Simulation summary

LuYO2(O2) (space group Cm) | a fit to the RPA's screening (on r2SCAN's bands) | inverse screening radius 1.48 Å⁻¹